DFT results

the learned potential PET-MAD (at r2SCAN+rVV10's structures) gives TiHfCF$_2$ (space group #156) a formation energy calculated with a machine-learned force field (MLFF) of -2.413 eV atom⁻¹, a MLIP energy relative to the mixture or to the other trial of 80 meV per atom and a pressure predicted by a machine-learning interatomic potential for the DFT-relaxed cell of 2.1 GPa.